First-principles data

Calculations on an O atom (bonded to 2 In, 1 Ga and 1 Zn; 3.03 Å from the defect) at an O vacancy (charge +2; the missing O was bonded to 2 In and 1 Zn; nearest metals In at 2.5 Å, Zn at 2.6 Å, In at 2.7 Å, Ga at 3.3 Å and Ga at 3.6 Å) in amorphous InGaZnO4 of low density (4.75 g/cm³) with HSE06 on r2SCAN geometries (remark: such values missed their lab check; a learned potential made the glass; the structure isn't a minimum in HSE06; includes a lasting rearrangement of the glass; the sign means little, as η is near 1) yield a ¹⁷O QCC (C_Q) of -3.48 MHz.
Calculations on the C(CH3)(NCH3)N(CH3)SiH ring adsorbed on Co(0001) with rev-vdW-DF2 (remark: some starts fell apart, so it may be short-lived) yield a d(C–Si) in the adsorbate of 2.30 Å, a d(Si–H) in the adsorbate of 1.78 Å and a d(Si–N) in the adsorbate of 1.70 Å.
With harmonic transition-state theory on optB88-vdW//rev-vdW-DF2, we obtain for the reaction BC* → B* + C* on Si-terminated NiSi2(111) (remark: the same calculation in rev-vdW-DF2 missed its lab check on barriers) a log10 of the forward rate coefficient in s⁻¹ at 200 °C of -10.0, a log10 of the forward rate coefficient in s⁻¹ at 300 °C of -6.0 and a log10 of the forward rate coefficient in s⁻¹ at 400 °C of -3.1.
With scalar-relativistic r2SCAN, we obtain for the Sc–Cu pair (neutral atoms, isolated) (lowest electronic state found) a HOMO energy at 1.1 Å of -3.73 eV, a HOMO energy at 1.2 Å of -3.65 eV, a HOMO energy at 1.3 Å of -3.54 eV, a HOMO energy at 1.4 Å of -3.38 eV, a HOMO energy at 1.5 Å of -3.20 eV and a HOMO energy at 1.6 Å of -3.01 eV.
Calculations on Zr-doped SrTiO3 perovskite (1 Zr replacing Ti per 4 f.u.) ((111) film at 0% biaxial strain, space group P1, pseudocubic axes a ≤ b ≤ c, single domain at 0 K and fixed strain) with LDA (remark: the same calculation in r2SCAN+rVV10 missed its lab check; a very soft mode makes the permittivity uncertain normal to the film; for one orientation of the dopants; the cell is polar, so this may be a frozen ferroelectric's response; omits the quantum motion that keeps real SrTiO3 non-polar) yield a smallest principal component of the static permittivity tensor of 56.0, a middle principal value of the diagonalised static permittivity tensor of 153 and a static dielectric constant κ along the highest-permittivity principal axis of 178.
With DD-r2SCAN, we obtain for a pair made of boron replacing germanium and a silicon-site vacancy (B_Ge–V_Si) in zinc-blende SiGe (an ordered alloy, net spin 1 μB at charge 0 and 2 μB at charge -1) (remark: the spin is unsure; such values missed their lab check) a Franck–Condon shift d_FC in charge state 0, from the geometry of charge state -1 of 0.10 eV, a Huang–Rhys factor S for relaxation in charge state 0 from the geometry of charge state -1 of 10, an accepting-mode phonon energy ħΩ for charge state 0, along the 0/-1 configuration coordinate of 10 meV, a Franck–Condon shift d_FC in charge state -1, from the geometry of charge state 0 of 0.13 eV, a Huang–Rhys factor S for relaxation in charge state -1 from the geometry of charge state 0 of 12 and an accepting-mode phonon energy ħΩ for charge state -1, along the 0/-1 configuration coordinate of 11 meV.
Calculations on a pair made of aluminum replacing silicon and arsenic replacing silicon (Al_Si–As_Si) in alpha-quartz SiO2 (charge +1, spin 1/2, about C1 symmetry, nucleus: O with 1 Si at 1.61 Å and 1 Al at 1.70 Å, 2.72 Å from the atom with the most spin) with PBEsol on HSE06 geometries (remark: HSE06, which gave the structure, may spread the hole too far) yield a ¹⁷O Fermi contact term of -8.16 MHz, an axial component of the ¹⁷O hyperfine tensor, (A∥ − A_iso)/2 of -21.5 MHz, a C_Q(¹⁷O) of -2.62 MHz and a local spin population from Voronoi analysis of 0.140 electrons.
With r2SCAN-D4//ωB97X-D3(BJ), we obtain for the gas-phase abstraction Cu(iPr-amd) + CH3 → Cu(CH3CH(CH3)NC(CH2)NCH(CH3)CH3) + CH4 (iPr-amd: N,N'-diisopropylacetamidinate) (remark: the same calculation in ωB97M-V missed its lab check on transition metals' reaction enthalpies) a H(products) − H(reactants) at 298 K of -42.6 kJ mol⁻¹.
Calculations on a surface Si atom (bonded to 3 Si, and to Cl of the adsorbate; 0.3 Å below the adsorbate-free surface's top heavy atom; one of 2 alike) beside reacted HfCl4 (split into Cl2Hf (on Si) and 2 × Cl (on Si)) on clean Si(100)-p(2×2) with buckled dimers (coverage 0.85 per nm²) with r2SCAN+rVV10 (remark: other products may be lower) yield a shortest Si–Si bond length of 2.35 Å, a max. Si-Si bond distance of 2.42 Å and a Si–Cl(ads) bond length of 2.07 Å.
With r2SCAN+rVV10//rev-vdW-DF2, we obtain for Ti(C6H6)2 on N/Ti-terminated TiN(100) (remark: the same calculation in rev-vdW-DF2 missed its lab check) an adsorption energy, with more negative values meaning stronger binding of -1.15 eV and an E_form (ref. Ti(s), CH4(g), H2(g)) of 13.16 eV.
With HISS, we obtain for a-InGaZnO (In:Ga:Zn = 1:3:6) with one O atom replaced by Cl (at an O site originally bonded to Ga at 1.85 Å, Zn at 1.96 Å, Zn at 2.05 Å, In at 2.63 Å) (remark: a learned potential made the glass; not checked against measurements; one site in one model) an energy change on filling the oxygen vacancy from ½Cl2 (charge 0 before and +1 after, Fermi level at the conduction band edge, negative if favourable) of -1.84 eV and an energy change on filling the oxygen vacancy from ½Cl2 (charge +2 before and +1 after, Fermi level at the conduction band edge, negative if favourable) of -2.36 eV.
With RPBE on rescaled rev-vdW-DF2 geometries, we obtain for Al_Mo defect at a depth of 2.3 Å in Mo/Si-terminated tetragonal MoSi2(110) (remark: the same calculation in rev-vdW-DF2 missed its lab check on pure metals) a substitutional energy of Al at the Mo site (μ_Al and μ_Mo from the pure solids) of 2.74 eV and an impurity segregation energy, E(this site) − E(same site type 4.6 Å deep) of -0.43 eV.